Computed values

OH⁻/N(CH₃)₄⁺ attack on the Si–N bond of Si(OSiH₃)₂(NH₂)–NHSiH₃ (SiON cluster model) in water, 3 extra explicit H2O, [preassociated etchant] = 1 M, associative mechanism
functional: PBE0-D3(BJ)/SMD//B3LYP-D4
remark: this method missed its lab check
complexation free energy at 25 °C (reactant complex minus separated reactants): 26.8 kJ/mol
free energy of the Si–O bond-forming transition state TS1 relative to the isolated reactants at 25 °C: 46.4 kJ/mol
relative Gibbs energy of the intermediate adduct (25 °C, separated reactants taken as zero): 3.3 kJ/mol
G_rel of the second TS (Si–N bond rupture with 2 H transfers, 25 °C, isolated reactants = 0): 30.0 kJ/mol
ΔG(separated reactants → product complex) at 25 °C: -37.7 kJ/mol